Computed values

## CdHgSTe [I2_12_12_1, #24], substitutional Bi on the Hg site (Bi_Hg), 1 of 8 replaced
r2SCAN+SOC results
remark: doubtful: it includes the strain energy of another functional's geometry
substitution energy: 1.18 eV

## magnesium beryllium zinc sulfide (MgBe2Zn2S5) [R3m, #160], substitutional Al on the Zn site (Al_Zn) (site 2 of 2), 1 of 6 replaced
PBEsol results
substitution energy: 1.17 eV